Simulation summary

We ran DFT (PBEsol) on a neutral vacant silicon site (site 1 of 2) in TiSi3O8 (space group P2/m) (48-atom supercell, referenced to the pure elements) and found that its ΔE_f is 14.31 eV.